DFT results

[MACE-MPA-0 (machine-learned potential)] HfGeO4 [Pmn2_1]: shear modulus (Hill average) = 101.1 GPa, Young's modulus (Hill average) = 259.1 GPa, Poisson's ratio (Hill average) = 0.282, longitudinal speed of sound in a polycrystal = 6.536 km/s, transverse speed of sound in a polycrystal = 3.601 km/s, elastic Debye temperature = 534.2 K
[DFT-PBEsol] YScBN3 [Imm2]: energy of formation = -0.9 eV per atom
[revPBE] Sn3V2O8, sheet, +3.6% biaxial strain in its plane: ionization potential = 5.5 eV
[DFT-PBE] Cu3TeS3Cl [R3m], (11-20) biaxial strain, ε∥ = +1%, ε⊥ = 0 (remark: doubtful): static permittivity = 14
[DFT (r2SCAN)] ZrGeSi4N8 [Pm]: energy of formation = -1.0 eV per atom
[PBE+D3] PbCdTe2 [P3m1]: hole mass (harmonic mean over directions) = 0.395 m_e
[SevenNet-0 (machine-learned potential)] calcium titanium manganese oxide Ca2TiMnO6 [Fm-3m], fixed Sr2TiMnO6 cell: longitudinal speed of sound in a polycrystal = 7.650 km/s, transverse speed of sound in a polycrystal = 4.362 km/s, elastic Debye temperature = 633.8 K
[DFT-PBEsol] Ni-Ag-In compound NiAg3In8 [C2]: shortest distance from In to its first shell of neighbours = 2.730 Å, longest distance from In to its first shell of neighbours = 3.766 Å